First-principles data

DFT-LDA predicts that neutral antisite In on the Co sublattice in Co4InSe8 (F-43m) (26-atom simulation cell, with respect to the elemental phases) (remark: doubtful: it includes the strain energy of another functional's geometry) has an E_form of -0.24 eV.
r²SCAN+D3(BJ) predicts that neutral interstitial Cu in RbCu2Br3 (Cmcm) (24-atom simulation cell, with respect to the elemental phases) (remark: doubtful: it includes the strain energy of another functional's geometry) has an E_form of 2.39 eV.
TM predicts that a neutral vacant Se site (site 2 of 6) in RaGa2SiSe6 (P1) (30-atom simulation cell, with respect to the elemental phases) (remark: doubtful: it includes the strain energy of another functional's geometry) has an E_form of 2.47 eV.
GGA-PBEsol predicts that neutral antisite N on the P sublattice (site 1 of 3) in Al3NP2 (P-4m2) (48-atom simulation cell, with respect to the elemental phases) has an E_form of -1.13 eV.
HSE predicts that neutral antisite La on the In sublattice (next to 2 In and 8 La) in La5In3 (C2/c) (32-site supercell, μ_La at the La-rich limit) (remark: doubtful: it includes the strain energy of another functional's geometry) has an E_form of -0.02 eV.
GGA-PBEsol gives neutral antisite Pd on the Sc sublattice (11-fold site) in Sc5Pd2As (Fmmm) (32-atom simulation cell, with respect to the elemental phases) an E_form of 0.15 eV.
GGA-PBEsol gives a neutral Pt vacancy (5-fold site) in Ba2Pt3AgSn4 (P-4m2) (30-atom cell, from the pure elements) an E_form of 2.01 eV.
HSE predicts that neutral antisite Mo on the P sublattice (site 4 of 7) in Ta2W2Mo3P7 (P3m1) (56-atom simulation cell, with respect to the elemental phases) (remark: doubtful: it includes the strain energy of another functional's geometry) has an E_form of 5.17 eV.
r²SCAN+SOC predicts that a neutral vacant Sn site in Sr2SnGe2 (P4/mbm) (30-atom simulation cell, with respect to the elemental phases) (remark: doubtful: it includes the strain energy of another functional's geometry) has an E_form of 1.29 eV.
r²SCAN predicts that a neutral O interstitial in Y2Ni2O7 (Fd-3m) (44-atom cell, from the pure elements) has an E_form of 2.01 eV.
GGA-PBEsol predicts that a neutral Se vacancy (next to 1 Ag, 2 Bi and 3 Sr) in SrAgBiSe3 (P21/m) (24-atom cell, from the pure elements) has an E_form of 1.89 eV.
GGA-PBEsol predicts that a neutral vacant Ni site (next to 5 Si and 3 V) in VNi2Si3 (R3m) (24-atom simulation cell, with respect to the elemental phases) has an E_form of 1.66 eV.